First-principles data

1. O/GaAs(110) with 17.7 O atoms nm⁻² adsorbed on the originally clean surface, reaction 1/2 O2(g) → O(surface), 1.35 nm² cell: r2SCAN+rVV10 (remark: this method missed its lab check on metals; a rebuilt layer, which a real surface needn't reach) coverage-averaged reaction energy, 0 → this coverage -2.49 eV, mean energy change of the reaction on going from 13.3 nm⁻² to this coverage -2.29 eV
2. F/Pd(111) with 1.3 F atoms nm⁻² adsorbed on the originally clean surface, reaction 1/2 F2(g) → F(surface), 0.79 nm² cell: rev-vdW-DF2//r2SCAN+rVV10 (remark: r2SCAN+rVV10 missed its lab check; its electronic state is in doubt; r2SCAN+rVV10's magnetism here may be an artefact) coverage-averaged reaction energy, 0 → this coverage -2.16 eV